At the DFT (PBE) level, cubic VNiP (space group F-43m) (applied [001]–[110] shear of +1.2%) shows a D(E) averaged from about 0.2 eV below to about 0.2 eV above EF of 0.853 states/eV per atom, a mean Fermi speed of 1.800 10⁵ m/s, a near-EF spin polarization of 58.12 % and a largest on-site spin moment of 1.505 Bohr magnetons. At the DFT (PBE) level, rock-salt silver monochloride (space group Fm-3m) ((111) biaxial strain, ε∥ = -3%, ε⊥ = 0) shows an E(ε) − E(0) of 12.48 meV per atom and a mean in-plane stress σ∥ (positive = tensile) of -3.092 GPa. At the DFT (PBEsol) level, cubic Li2InSn (space group Fm-3m) (2 GPa) shows an a of 6.627 Å, a crystallographic density Dx of 5.646 g cm⁻³, a mean NN distance of 2.870 Å, a shortest Li–neighbor distance in the first coordination shell of 2.870 Å, a distance from lithium to the furthest atom in its first coordination sphere of 2.870 Å and a relative volume variation of -4.459 %. At the DFT (PBEsol) level, TaZn2 (space group Cmmm) (-0.8% uniaxial strain along [001]) shows a D(E) averaged from about 0.2 eV below to about 0.2 eV above EF of 0.295 states/eV per atom, an E(ε) − E(0) of 0.530 meV per atom and a uniaxial stress σ (positive in tension) of -0.940 GPa. At the r2SCAN meta-GGA level, tetragonal InVNbO6 (space group P42nm) shows a largest on-site spin moment of 1.010 Bohr magnetons. According to GFN1-xTB (tight binding), SiSn (space group P63mc) has an arithmetic mean of the Voigt and Reuss shear moduli of 22.20 GPa, an isotropic Young's modulus in the Voigt–Reuss–Hill (VRH) scheme of 59.65 GPa, a ΔE relative to P3m1 of 103.3 meV per atom, a Hill-averaged Poisson ratio of 0.343, a Vickers hardness predicted by an empirical model of 3.353 GPa and a polycrystalline P-wave velocity of 4.582 km s⁻¹. At the GFN1-xTB (tight binding) level, orthorhombic ordered Ge0.8Si0.2 (space group Imma) (under biaxial strain of -3% in the (001) plane) shows an E(ε) − E(0) of 15.84 meV per atom and a mean in-plane stress σ∥ (positive = tensile) of -3.638 GPa. At the SevenNet-l3i5 (machine-learned potential) level, trigonal Co3Ni2Ag (space group P-3m1) shows a volume of 12.0 Å³ per atom. According to DFT (PBEsol), tetragonal PbSnO2Se (space group I4mm) has a crystallographic density Dx of 8.291 g cm⁻³, a mean NN distance of 2.382 Å, an a of 3.726 Å, a length of lattice vector c of 12.60 Å and a ⟨dNN⟩ (Se site, 12-fold coordination) of 3.271 Å. At the PBE+D3(BJ) level, monoclinic WTaS3Se (space group Cm) shows a volume of 18.5 Å³ per atom. According to DFT-LDA, rhombohedral Ge2Bi2Te5 (space group R3m) (under biaxial strain of +0.75% in the (0001) plane) (remark: doubtful: the gap is so narrow that the bands may be inverted) has an orientationally averaged effective hole mass (harmonic average) of 0.264 m0. At the DFT (PBE) level, monoclinic ordered Ge0.5Si2.5N4 (space group Pm) (applied [001]–[010] shear of +2.25%) shows an orientationally averaged effective hole mass (harmonic average) of 1.103 m0, an E(ε) − E(0) of 1.597 meV per atom and a shear stress of 2.061 GPa. According to optB88-vdW, monoclinic ordered Sn0.625Si0.375 (space group Cm) has a volume of 30.3 Å³ per atom. At the PBE+D3(BJ) level, hexagonal tungsten(IV) sulfide (space group P63/mmc) (under biaxial strain of -1% in the (0001) plane) shows an a of 3.123 Å, a length of lattice vector c of 12.18 Å, a crystallographic density Dx of 8.006 g cm⁻³, a mean NN distance of 2.401 Å, a shortest S–neighbor distance in the first coordination shell of 2.401 Å and a distance from sulfur to the furthest atom in its first coordination sphere of 2.401 Å. Experiment gives unstrained WS2 (P63/mmc) a density of 7.6 g/cm³. Experiment gives unstrained WS2 (tungstenite, P63/mmc) a = 3.154, c = 12.362 Å. At the LDA (VWN) level, an ultrathin sheet of TiSnS4 shows a D(E) averaged from about 0.2 eV below to about 0.2 eV above EF of 0.160 states/eV per atom. According to DFT-LDA, tetragonal RbGaCuAs2 (space group P-4m2) has a crystallographic density Dx of 4.912 g cm⁻³, a mean NN distance of 2.630 Å, an a of 3.856 Å, a length of lattice vector c of 8.378 Å and a ⟨dNN⟩ (As site, 4-fold coordination) of 2.469 Å.